crystal & system & functional & remark & result \\
\hline
In-Ga-Zn oxide (amorphous, 2:1:3 metal atomic ratio) & O atom (bonded to 1 In, 1 Ga and 2 Zn; to 1 In, 1 Ga and 1 Zn without the defect; 3.13 Å from the defect) at interstitial H (charge -1; as H on metal; nearest metals In at 1.8 Å, In at 2.5 Å, In at 2.9 Å, In at 3.2 Å and Zn at 3.3 Å) & HSE06 on r2SCAN geometries & such values missed their lab check; a learned potential made the glass; usually not the lowest form at this charge & quadrupole coupling C_Q of ¹⁷O -2.25 MHz \\
amorphous In-Ga oxide (In:Ga = 1:1) & O atom (bonded to 2 In and 2 Ga; 3.32 Å from the defect) at interstitial H (charge +1; as a hydroxyl; nearest metals Ga at 2.4 Å, In at 2.7 Å, In at 2.8 Å, Ga at 3.1 Å and Ga at 3.3 Å) & LAK on r2SCAN geometries & such values missed their lab check; a learned potential made the glass & quadrupole coupling C_Q of ¹⁷O -3.14 MHz \\
amorphous In-Ga-Zn oxide (In:Ga:Zn = 3:1:2) & O atom (bonded to 3 In and 1 Ga; 3.32 Å from the defect) at interstitial H (charge +1; as a hydroxyl; nearest metals In at 2.6 Å, In at 2.6 Å, In at 2.7 Å, Ga at 2.8 Å and Ga at 2.9 Å) & r²SCAN & such values missed their lab check; a learned potential made the glass & quadrupole coupling C_Q of ¹⁷O 2.57 MHz; field-gradient asymmetry η 0.65 \\
In-Ga-Zn oxide (amorphous, 1:1:2 metal atomic ratio) & O atom (bonded to 1 In, 1 Ga and 1 Zn; 2.85 Å from the defect) at an O vacancy holding one H (charge -1; as H on metal; the missing O was bonded to 2 Ga and 1 Zn; nearest metals Ga at 1.6 Å, Zn at 2.0 Å, In at 3.0 Å, Zn at 3.2 Å and Zn at 3.4 Å) & LAK on r2SCAN geometries & such values missed their lab check; a learned potential made the glass; it may ionize in a larger cell; metals trap two of the electrons, and in HSE06 such forms are almost never as stable as charge +1; includes a lasting rearrangement of the glass & quadrupole coupling C_Q of ¹⁷O 5.17 MHz \\
InGaZnO4 in the amorphous phase & O atom (bonded to 2 In, 1 Ga and 1 Zn; 2.76 Å from the defect) at an O vacancy holding one H (charge +1; as H on metal; the missing O was bonded to 2 Ga and 1 Zn; nearest metals Ga at 1.8 Å, Zn at 2.0 Å, Ga at 2.8 Å, In at 2.9 Å and In at 3.4 Å) & LAK on r2SCAN geometries & such values missed their lab check; a learned potential made the glass; includes a lasting rearrangement of the glass; the sign means little, as η is near 1 & quadrupole coupling C_Q of ¹⁷O -2.88 MHz \\
amorphous In-Zn-O with In:Zn = 1:1 & O atom (bonded to 2 In and 3 Zn; 3.11 Å from the defect) at an O vacancy holding one H (charge +1; as H on metal; the missing O was bonded to 3 In and 1 Zn; nearest metals In at 2.0 Å, In at 2.3 Å, In at 2.5 Å, Zn at 2.6 Å and Zn at 2.6 Å) & HSE06 on r2SCAN geometries & such values missed their lab check; a learned potential made the glass & quadrupole coupling C_Q of ¹⁷O 0.76 MHz \\
In-Ga-Zn oxide (amorphous, 4:1:1 metal atomic ratio) & O atom (bonded to 4 In; 2.63 Å from the defect) at interstitial H (charge +1; as a hydroxyl; nearest metals In at 2.4 Å, In at 2.8 Å, In at 2.8 Å, In at 2.9 Å and Ga at 3.0 Å) & r²SCAN & such values missed their lab check; a learned potential made the glass & quadrupole coupling C_Q of ¹⁷O -1.68 MHz; field-gradient asymmetry η 0.59 \\
amorphous In-Zn oxide (In:Zn = 2:1) & O atom (bonded to 3 In; to 4 In without the defect; 3.09 Å from the defect) at an O vacancy holding two H (charge 0; as two H on metals; the missing O was bonded to 4 In; nearest metals In at 2.1 Å, In at 2.2 Å, In at 2.7 Å, In at 3.0 Å and In at 3.5 Å) & r²SCAN & such values missed their lab check; a learned potential made the glass; the structure isn't a minimum in HSE06; the sign means little, as η is near 1 & quadrupole coupling C_Q of ¹⁷O 3.77 MHz; field-gradient asymmetry η 0.93 \\